First-principles data

PET-OMat-S (machine-learned potential) predicts that Nb1 O5 V1 in Cm, monoclinic (+0.8% equibiaxial strain in (001)) has a volume of 13.9 Å³ per atom. DFT (PBE) predicts that O6 Pb1 Sr1 Ti2 in Fm-3m, cubic has a calculated band gap of 1.97 eV. In experiments on Pb0.5Sr0.5TiO3 (alloy), the optical gap is 3.55 eV (film). DFT (PBEsol) gives Co1 Ni1 Si4 in C2/m, monoclinic (+1.5% (001) biaxial strain, out-of-plane dimension fixed) (remark: doubtful) an energy relative to the unstrained cell of 7.015 meV/atom. rev-vdW-DF2 predicts that Se1 Te3 Zr2 in P3m1, trigonal (+1% (0001) biaxial strain, out-of-plane dimension fixed) has a calculated band gap of 0.00 eV.